DFT results

## gaseous MoCl5(SH), name: pentachloro(sulfanyl)molybdenum
ωB97X-D3(BJ) results
maximum Cl–Mo–S valence angle: 157 degrees